Computed values

crystal & symmetry & system & functional & remark & result \\
\hline
monoclinic Ta2TiW8 & C2/m & (100) surface, 15.6 Å thick layer & r2SCAN & - & computed band gap Eg 0.00 eV \\
triclinic AlBGa2N8Sc4 & P1 & - & PET-MAD-S 1.6 (machine-learned potential) & - & Debye characteristic temperature from elastic data 666.3 K \\
rhombohedral Sc2SeTe & R3m & - & r2SCAN+SOC & doubtful: it includes the strain energy of another functional's geometry & formation energy -1.58 eV atom⁻¹ \\
trigonal NiSb2Sn & P3m1 & (11-20) surface, 6.1 Å thick layer & PBEsol & - & computed band gap Eg 0.00 eV \\
orthorhombic AsIrTe & Pmn21 & - & TM & doubtful: it includes the strain energy of another functional's geometry & formation energy -0.41 eV atom⁻¹ \\
tetragonal AuCu3Li16 & I4/m & - & MACE-MPA-0 (machine-learned potential) & - & Voigt–Reuss–Hill shear modulus 9.02 GPa; Young's modulus (Voigt–Reuss–Hill average) 23.98 GPa; single-crystal elastic constant C11 36.42 GPa; single-crystal elastic constant C12 11.09 GPa; single-crystal elastic constant C13 21.24 GPa; single-crystal elastic constant C33 31.85 GPa \\
SrCuGa6 & P4/mmm & neutral Ga vacancy (next to 5 Ga), 32-atom cell, from the pure elements & r2SCAN+rVV10 & - & E_f 1.17 eV \\
Sc4InGa3N8 & P3m1 & neutral N vacancy (site 3 of 8), 48-atom cell & HSE06 & doubtful: the k-mesh, or the interpolation on it, may be too coarse & computed maximum gap around the Fermi energy 1.987 eV; net μ_spin per cell 0.500 Bohr magnetons; maximum local spin moment 0.075 Bohr magnetons \\
tetragonal Br2ORb4 & I4/mmm & (100) surface, 13.5 Å thick layer & r2SCAN & - & surface energy 0.17 J m⁻² \\
trigonal Al2C3N3Zr8 & P-3m1 & neutral vacant N site (site 1 of 2), 48-atom supercell & PBEsol & - & density of states within about 0.4 eV of the Fermi energy 0.325 states/eV per atom \\
tetragonal AuPd4Sc5 & P4/mmm & (110) surface, 9.2 Å thick layer & HSE12 & doubtful: it includes the strain energy of another functional's geometry & surface energy 1.22 J m⁻² \\
orthorhombic CSi6Sn3 & Imm2 & - & MACE-MPA-0 (machine-learned potential) & - & average volume per atom 22.0 Å^3/atom \\
trigonal CuInLa & P31m & In-site Pb, 1 in every 9 substituted & r2SCAN+SOC & - & density of states within about 0.4 eV of the Fermi energy 0.595 states/eV per atom \\
hexagonal Ca3Ga3Ge2Rh & P-62m & neutral vacant Ge site, 27-site supercell, all Δμ = 0 relative to the elemental phases & r2SCAN & - & E_f 1.07 eV \\
orthorhombic FeLa2RuSi4 & Amm2 & (010) surface, 6.3 Å thick layer & HSE06 & - & computed band gap Eg 0.00 eV \\
triclinic Mo3Se7TeTi & P1 & Se-site S (site 3 of 7), 1 in every 14 substituted & r2SCAN+D3(BJ) & - & density of states within about 0.4 eV of the Fermi energy 0.343 states/eV per atom \\
La3CrAlS7 & P63 & neutral S vacancy (site 3 of 3), 24-atom cell, from the pure elements & WC & doubtful: it includes the strain energy of another functional's geometry & E_f 3.66 eV \\
orthorhombic Bi2O6Se & Ccce & (110) surface, 8.0 Å thick layer & PBEsol & - & surface energy 0.30 J m⁻² \\
cubic Fe2SiTi & Fm-3m & (110) surface, 4.0 Å thick layer & r2SCAN & doubtful & surface energy 2.44 J m⁻² \\
monoclinic SSe3Zr5 & Cm & - & SOGGA11 & - & density of states within about 0.4 eV of the Fermi energy 0.655 states/eV per atom \\
orthorhombic BrF2K3 & Immm & (100) surface, 4.3 Å thick layer & HSEsol & - & computed band gap Eg 5.25 eV \\
tetragonal Cd2SSe & I-42d & (110) surface, 4.2 Å thick layer & vdW-DF-cx & - & electron affinity 3.69 eV \\
cubic AlLi2Pt & F-43m & (110) surface, 10.6 Å thick layer & HSE12s & - & density of states within about 0.2 eV of the Fermi energy 0.299 states/eV per atom \\
TiNi2Al & Fm-3m & (110) surface, 8.2 Å film & WC & - & work function 4.29 eV \\